{"compound": "Zr2COI2", "space_group": "P2/c", "method": "r2SCAN+D4", "conduction-band density of states effective mass [m_0]": 1.53, "minimum CB to CB+1 separation ΔE_min around the CBM [eV]": 0.56, "m*_e along the lightest axis [m_0]": 0.37, "splitting between the lowest and next conduction bands at the conduction band minimum [eV]": 0.64, "valence-band DOS effective mass [m_0]": 1.28, "smallest separation ΔE_min to the next band for near-edge hole states [eV]": 0.37}
{"compound": "PbGe3Se4", "space_group": "Pm", "method": "r²SCAN", "conduction-band density of states effective mass [m_0]": 0.79, "m*_e along the lightest axis [m_0]": 0.10, "heaviest principal electron mass [m_0]": 1.16, "splitting between the lowest and next conduction bands at the conduction band minimum [eV]": 1.69, "valence-band DOS effective mass [m_0]": 1.57, "minimum eigenvalue of the hole effective-mass tensor [m_0]": 0.40}
{"compound": "BiTeI", "space_group": "P3m1", "method": "r2SCAN+rVV10", "conduction-band density of states effective mass [m_0]": 0.40, "m*_e along the lightest axis [m_0]": 0.29, "heaviest principal electron mass [m_0]": 0.96, "splitting between the lowest and next conduction bands at the conduction band minimum [eV]": 0.53, "valence-band DOS effective mass [m_0]": 2.15, "minimum eigenvalue of the hole effective-mass tensor [m_0]": 0.75}
{"compound": "SrSnN2", "space_group": "R-3m", "method": "r²SCAN", "conduction-band density of states effective mass [m_0]": 0.17, "m*_e along the lightest axis [m_0]": 0.17, "heaviest principal electron mass [m_0]": 0.18, "splitting between the lowest and next conduction bands at the conduction band minimum [eV]": 2.57, "valence-band DOS effective mass [m_0]": 1.47, "minimum eigenvalue of the hole effective-mass tensor [m_0]": 0.37}
{"compound": "Sc3Ga5O12", "space_group": "Pm", "method": "r²SCAN", "conduction-band density of states effective mass [m_0]": 0.40, "m*_e along the lightest axis [m_0]": 0.37, "heaviest principal electron mass [m_0]": 0.48, "splitting between the lowest and next conduction bands at the conduction band minimum [eV]": 0.85, "valence-band DOS effective mass [m_0]": 7.52, "minimum eigenvalue of the hole effective-mass tensor [m_0]": 2.10}
{"compound": "calcium scandate", "space_group": "Fd-3m", "method": "r²SCAN", "conduction-band density of states effective mass [m_0]": 1.47, "m*_e along the lightest axis [m_0]": 0.93, "heaviest principal electron mass [m_0]": 0.93, "splitting between the lowest and next conduction bands at the conduction band minimum [eV]": 0.00, "valence-band DOS effective mass [m_0]": 7.61, "minimum eigenvalue of the hole effective-mass tensor [m_0]": 1.88}
{"compound": "MnPtBr6", "space_group": "R-3", "method": "r2SCAN+U+rVV10", "conduction-band density of states effective mass [m_0]": 4.14, "minimum CB to CB+1 separation ΔE_min around the CBM [eV]": 0.01, "m*_e along the lightest axis [m_0]": 1.92, "heaviest principal electron mass [m_0]": 3.31, "splitting between the lowest and next conduction bands at the conduction band minimum [eV]": 0.12, "valence-band DOS effective mass [m_0]": 6.60}
{"compound": "Sr3Sc2O5Cl2", "space_group": "I4/mmm", "method": "r2SCAN+rVV10", "conduction-band density of states effective mass [m_0]": 1.47, "m*_e along the lightest axis [m_0]": 0.56, "splitting between the lowest and next conduction bands at the conduction band minimum [eV]": 0.23, "valence-band DOS effective mass [m_0]": 3.52, "minimum eigenvalue of the hole effective-mass tensor [m_0]": 1.21, "vertical energy spacing from the valence band edge to the next band below [eV]": 0.02}
{"compound": "KCuP2Se5", "space_group": "P21/c", "method": "r2SCAN+rVV10", "conduction-band density of states effective mass [m_0]": 4.15, "m*_e along the lightest axis [m_0]": 0.95, "heaviest principal electron mass [m_0]": 7.58, "splitting between the lowest and next conduction bands at the conduction band minimum [eV]": 0.18, "valence-band DOS effective mass [m_0]": 2.61, "minimum eigenvalue of the hole effective-mass tensor [m_0]": 2.11}
{"compound": "gamma′-GaSe", "space_group": "R-3m", "method": "r2SCAN+D4", "conduction-band density of states effective mass [m_0]": 0.15, "minimum CB to CB+1 separation ΔE_min around the CBM [eV]": 1.23, "m*_e along the lightest axis [m_0]": 0.15, "heaviest principal electron mass [m_0]": 0.18, "splitting between the lowest and next conduction bands at the conduction band minimum [eV]": 1.29, "valence-band DOS effective mass [m_0]": 0.71, "expt.": "GaSe (phase not stated): electron mass = 1.6 m_e (along c, indirect-gap conduction band minimum)"}
{"compound": "LiAu3S2", "space_group": "Cccm", "method": "r2SCAN+rVV10", "conduction-band density of states effective mass [m_0]": 0.55, "m*_e along the lightest axis [m_0]": 0.23, "heaviest principal electron mass [m_0]": 0.44, "splitting between the lowest and next conduction bands at the conduction band minimum [eV]": 0.90, "valence-band DOS effective mass [m_0]": 0.73, "minimum eigenvalue of the hole effective-mass tensor [m_0]": 0.23}
{"compound": "Cs2AgPdCl5", "space_group": "P4/mmm", "method": "r²SCAN", "conduction-band density of states effective mass [m_0]": 0.507, "m*_e along the lightest axis [m_0]": 0.501, "heaviest principal electron mass [m_0]": 0.556, "splitting between the lowest and next conduction bands at the conduction band minimum [eV]": 4.34, "valence-band DOS effective mass [m_0]": 1.19, "minimum eigenvalue of the hole effective-mass tensor [m_0]": 0.573}
{"compound": "alpha-ZrNI", "space_group": "Pmmn", "method": "r2SCAN+rVV10", "conduction-band density of states effective mass [m_0]": 1.25, "m*_e along the lightest axis [m_0]": 0.31, "splitting between the lowest and next conduction bands at the conduction band minimum [eV]": 1.78, "valence-band DOS effective mass [m_0]": 0.71, "minimum eigenvalue of the hole effective-mass tensor [m_0]": 0.19, "hole effective mass in the heaviest direction [m_0]": 1.72}
{"compound": "PbS", "space_group": "Immm", "method": "r²SCAN", "conduction-band density of states effective mass [m_0]": 0.59, "m*_e along the lightest axis [m_0]": 0.24, "heaviest principal electron mass [m_0]": 0.60, "splitting between the lowest and next conduction bands at the conduction band minimum [eV]": 0.46, "valence-band DOS effective mass [m_0]": 0.92, "minimum eigenvalue of the hole effective-mass tensor [m_0]": 0.25, "expt.": "PbS (Fm-3m): hole mass = 0.1 m_e (approximate); PbS (halite, Fm-3m): electron mass = 0.16 m_e"}
{"compound": "SrPdCl6", "space_group": "R-3m", "method": "r2SCAN+rVV10", "conduction-band density of states effective mass [m_0]": 2.84, "m*_e along the lightest axis [m_0]": 0.32, "heaviest principal electron mass [m_0]": 0.48, "splitting between the lowest and next conduction bands at the conduction band minimum [eV]": 0.00, "valence-band DOS effective mass [m_0]": 1.79, "minimum eigenvalue of the hole effective-mass tensor [m_0]": 1.37}
{"compound": "potassium zirconate", "space_group": "Cmcm", "method": "r²SCAN", "conduction-band density of states effective mass [m_0]": 0.54, "m*_e along the lightest axis [m_0]": 0.53, "heaviest principal electron mass [m_0]": 0.55, "splitting between the lowest and next conduction bands at the conduction band minimum [eV]": 1.04, "valence-band DOS effective mass [m_0]": 3.71, "minimum eigenvalue of the hole effective-mass tensor [m_0]": 1.30}
{"compound": "LiZn2O(BO3)", "space_group": "Pc", "method": "r²SCAN", "conduction-band density of states effective mass [m_0]": 0.43, "m*_e along the lightest axis [m_0]": 0.39, "heaviest principal electron mass [m_0]": 0.49, "splitting between the lowest and next conduction bands at the conduction band minimum [eV]": 3.50, "valence-band DOS effective mass [m_0]": 2.64, "minimum eigenvalue of the hole effective-mass tensor [m_0]": 0.89}
{"compound": "YThS4Br", "space_group": "Pmm2", "method": "r²SCAN", "conduction-band density of states effective mass [m_0]": 2.32, "m*_e along the lightest axis [m_0]": 0.25, "heaviest principal electron mass [m_0]": 16.42, "splitting between the lowest and next conduction bands at the conduction band minimum [eV]": 0.32, "valence-band DOS effective mass [m_0]": 4.17, "minimum eigenvalue of the hole effective-mass tensor [m_0]": 0.84}
{"compound": "BaYCuSe3", "space_group": "Cmcm", "method": "r2SCAN+rVV10", "conduction-band density of states effective mass [m_0]": 0.64, "m*_e along the lightest axis [m_0]": 0.34, "heaviest principal electron mass [m_0]": 0.92, "splitting between the lowest and next conduction bands at the conduction band minimum [eV]": 0.77, "valence-band DOS effective mass [m_0]": 0.81, "minimum eigenvalue of the hole effective-mass tensor [m_0]": 0.40}
{"compound": "PbGeO3", "space_group": "R-3", "method": "r²SCAN", "conduction-band density of states effective mass [m_0]": 3.36, "m*_e along the lightest axis [m_0]": 0.88, "heaviest principal electron mass [m_0]": 0.98, "splitting between the lowest and next conduction bands at the conduction band minimum [eV]": 0.94, "valence-band DOS effective mass [m_0]": 0.99, "minimum eigenvalue of the hole effective-mass tensor [m_0]": 0.62}
{"compound": "HfSeI2", "space_group": "Pnma", "method": "r2SCAN+rVV10", "conduction-band density of states effective mass [m_0]": 3.956, "m*_e along the lightest axis [m_0]": 0.30, "heaviest principal electron mass [m_0]": 44.135, "splitting between the lowest and next conduction bands at the conduction band minimum [eV]": 0.01, "valence-band DOS effective mass [m_0]": 1.402, "minimum eigenvalue of the hole effective-mass tensor [m_0]": 0.39}
{"compound": "CsTlBi2S4", "space_group": "P2/m", "method": "r²SCAN", "conduction-band density of states effective mass [m_0]": 0.34, "m*_e along the lightest axis [m_0]": 0.21, "heaviest principal electron mass [m_0]": 0.51, "splitting between the lowest and next conduction bands at the conduction band minimum [eV]": 0.69, "valence-band DOS effective mass [m_0]": 0.56, "minimum eigenvalue of the hole effective-mass tensor [m_0]": 0.49}
{"compound": "CsPb2Ta3O10", "space_group": "P4/mmm", "method": "r²SCAN", "conduction-band density of states effective mass [m_0]": 0.89, "m*_e along the lightest axis [m_0]": 0.31, "splitting between the lowest and next conduction bands at the conduction band minimum [eV]": 0.23, "valence-band DOS effective mass [m_0]": 1.79, "minimum eigenvalue of the hole effective-mass tensor [m_0]": 0.53, "vertical energy spacing from the valence band edge to the next band below [eV]": 0.17}
{"compound": "Sr2CdSi2O7", "space_group": "P-421m", "method": "r²SCAN", "conduction-band density of states effective mass [m_0]": 0.47, "m*_e along the lightest axis [m_0]": 0.44, "heaviest principal electron mass [m_0]": 0.55, "splitting between the lowest and next conduction bands at the conduction band minimum [eV]": 2.18, "valence-band DOS effective mass [m_0]": 4.05, "minimum eigenvalue of the hole effective-mass tensor [m_0]": 1.50}